Calculations on the (Ge_Ga + Mn_Ga) complex in gallium nitride GaN (charge +1, spin 2, about C1 symmetry, nucleus: Ga with 4 N at 1.94 to 1.97 Å, 3.18 Å from the atom with the most spin) with PBEsol on HSE06 geometries (remark: the isotropic part lacks core polarization) yield an A_iso(⁶⁹Ga) of 21.1 MHz and a Ga-69 dipolar hyperfine constant A_dip (A∥ = A_iso + 2A_dip) of 1.51 MHz.